When neutral Li(i) in alpha-GaN (biaxial ε∥ = +2% on (0001), 36 atoms/cell) is calculated with GGA-PBEsol, the largest displacement magnitude among host-lattice atoms is 0.114 Å.
When Cd2Zn2SeS3 (Fmm2, No. 42) is calculated with GGA-PBE, the formation energy from the elements is -0.7 eV atom⁻¹.
We ran r²SCAN on Lu3GaO6 (R-3, No. 148) and found that its K0 is 173 GPa.
We ran HSE on a nanosheet of Si3AsP2 (remark: doubtful) and found that its IP is 6.0 eV.
When SiGeCO6 (P2) is calculated with MACE-MPA-0 (machine-learned potential), the volume per atom is 13 Å³ per atom.
We ran MACE-MPA-0 (machine-learned potential) on the (110) surface of CoFe3 (P4/mmm) (7.9 Å film) and found that its surface energy σ is 2.5 J/m².
When a neutral native vanadium interstitial in TiVO3 (R-3, No. 148) (40 atoms per supercell) is calculated with GGA-PBE (remark: not the ground state), the largest displacement magnitude among host-lattice atoms is 0.271 Å.
When Y(La) in La (I4/mmm, No. 139) (site fraction 1/36) is calculated with GGA-PBEsol, the cell length a is 3.619 Å, the unit-cell edge length c is 5.141 Å, the average distance from the dopant site to its 12 nearest neighbors is 3.632 Å and the ΔV_atom/V_atom is -0.225 %.
When the (100) surface of WHfO4 (Pmn21) (4.6 Å film) is calculated with r²SCAN (remark: doubtful: it includes the strain energy of another functional's geometry), the surface energy σ is 1.8 J/m².
When a sheet of W4TeS7 is calculated with PET-OMat-S (machine-learned potential), the formation energy from the elements is -0.6 eV atom⁻¹.
We ran MACE-MPA-0 (machine-learned potential) on InAlSO2 (P1, No. 1) and found that its K0 is 64 GPa.
When a nanosheet of TiCrCl6 (C2, No. 5) (1-layer) is calculated with rev-vdW-DF2, the cleavage energy Ecl is 0.2 J/m².
When chalcopyrite CuGaSe2 (110) (slab thickness = 3.9 Å) is calculated with LDA, the surface energy σ is 0.5 J/m².
When neutral V(Mn) in MnS (R-3m, No. 166) (28 atoms per supercell) is calculated with r2SCAN+rVV10 (remark: doubtful: the moment doesn't fit the electron count, so bands are partly filled on this k-mesh), the cell spin magnetic moment is 3.8 μ_B and the maximum atom-resolved spin moment is 4.236 μ_B.
When L10 FeNi (110) (slab thickness = 5.2 Å) is calculated with AM05, the WF is 4.3 eV.
When Sn(Hf) (next to 6 N) in Hf4CN3 (Pm-3m, No. 221) (site fraction 1/16) is calculated with GGA-PBEsol, the electronic DOS in a window of about ±0.4 eV centered on the Fermi energy is 0.295 states/eV per atom.